compound, symmetry, method, margin from the conduction edge up to the lowest empty d level by G0W0 from r2SCAN [eV]
CrO(OH), R3m, spin-polarised G₀W₀@r2SCAN, 0.00